Calculated properties

We ran rigid-ion Morse (force field) on TiMg$_{2}$GeO$_{6}$ (R3, No. 146) (uniaxially strained by +1% along [0001]) and found that its volume is 10 Å³/atom.